First-principles data

The (100) surface of La2Ni2In [P4/mbm] (3.8 Å film) was studied in DFT-r2SCAN, where its E_surf equals 1.01 J/m2.
Within PET-OMAD-S (machine-learned potential), a (11-20) slab of hexagonal BaSn5 [P6/mmm] (t_film = 10.7 Å) is found to have an E_surf of 0.38 J/m2.
The (11-20) surface of Zn2SSe [R3m] (7.8 Å film) was studied in DFT (LDA) (remark: doubtful: it includes the strain energy of another functional's geometry), where its E_surf equals 0.56 J/m2.
A (111) slab of antifluorite Li2Te (t_film = 7.4 Å) was studied in DFT-PBE (remark: doubtful: it includes the strain energy of another functional's geometry), where its E_surf equals 0.22 J/m2.
A (10-11) slab of rhombohedral Ag4Al [R-3m] (t_film = 10.0 Å) was studied in EAM (force field), where its E_surf equals 1.08 J/m2.
Within DFT-PBE, a (010) slab of monoclinic Al6HfNb [C2/m] (t_film = 5.8 Å) is found to have an E_surf of 1.88 J/m2.
A (010) slab of orthorhombic TiW7 [Cmmm] (t_film = 8.9 Å) was studied in DFT-PBEsol, where its E_surf equals 3.38 J/m2.
Within PET-OMat-S (machine-learned potential), a (11-20) slab of hexagonal AlB2 [P6/mmm] (t_film = 7.5 Å) is found to have an E_surf of 2.06 J/m2.
A (110) slab of pyrite-type Se2Zn (t_film = 6.6 Å) was studied in MACE-MPA-0+D3(BJ) (machine-learned potential), where its E_surf equals 0.61 J/m2.
Within MACE-MPA-0 (machine-learned potential), a (10-10) slab of hexagonal NiPdSi [P-62m] (t_film = 5.3 Å) is found to have an E_surf of 1.65 J/m2.
A (110) slab of metacinnabar (HgS) (t_film = 6.2 Å) was studied in DFT-PBEsol, where its E_surf equals 0.27 J/m2.
A (010) slab of monoclinic GeN4SiSn [P21/m] (t_film = 7.9 Å) was studied in DFT-r2SCAN, where its E_surf equals 2.01 J/m2.
A (11-20) slab of hexagonal Ag3Pd [P-6m2] (t_film = 8.5 Å) was studied in DFT-PBEsol, where its E_surf equals 1.38 J/m2.
A (100) slab of monoclinic Ag3Cl4Li [C2/m] (t_film = 12.8 Å) was studied in LDA (VWN) (remark: doubtful: it includes the strain energy of another functional's geometry), where its E_surf equals 0.26 J/m2.
The (0001) surface of Rh2O3 [R-3c] (7.0 Å film) was studied in revPBE (remark: doubtful: it includes the strain energy of another functional's geometry), where its E_surf equals 0.95 J/m2.
Within PET-OMat-S (machine-learned potential), a (010) slab of orthorhombic CoScSi [Pnma] (t_film = 7.9 Å) is found to have an E_surf of 1.91 J/m2.
Within revTPSS, a (001) slab of cubic Si2Sr [P4332] (t_film = 4.9 Å) (remark: doubtful: it includes the strain energy of another functional's geometry) is found to have an E_surf of 0.86 J/m2.
Within DFT-r2SCAN, a (010) slab of monoclinic Al4As3P [Cm] (t_film = 7.9 Å) is found to have an E_surf of 0.80 J/m2.
A (010) slab of monoclinic GeSb2SnTe5 [Cm] (t_film = 12.4 Å) was studied in DFT (LDA) (remark: doubtful: it includes the strain energy of another functional's geometry), where its E_surf equals 0.32 J/m2.
A (110) slab of tetragonal InN3ScY [I4mm] (t_film = 4.7 Å) was studied in DFT-PBE, where its E_surf equals 0.83 J/m2.
A (110) slab of tetragonal S2Si (t_film = 7.8 Å) was studied in DFT-PBE (remark: doubtful: it includes the strain energy of another functional's geometry), where its E_surf equals 0.59 J/m2.
A (101) slab of rutile GeO2 [P42/mnm] (t_film = 4.8 Å) was studied in PET-MAD-S 1.6 (machine-learned potential), where its E_surf equals 1.11 J/m2.
A (100) slab of orthorhombic C2MoTa [Imm2] (t_film = 7.4 Å) was studied in DFT-PBEsol, where its E_surf equals 3.22 J/m2.
A (0001) slab of β-Ge3N4 (t_film = 4.6 Å) was studied in DFT-PBEsol, where its E_surf equals 2.23 J/m2.